Computed values

1. monoclinic HfO2 (P21/c), Ru on Hf's site, net spin 0 μB at charge -2 and 1 μB at charge -3: HISS (remark: a lower electronic state was found; one charge is never the lowest (negative U); the host also self-traps holes; such values missed their lab check) vertical emission energy if radiative (hole capture at charge -3) 3.41 eV